DFT results

* LiVFe2Si2 (P-3m1): r2SCAN meta-GGA calculated energy band gap 0.00 eV